Computed values

SiH2(NH2)I [C2/m] by r²SCAN+D4 => net spin moment 0.00 Bohr magnetons per atom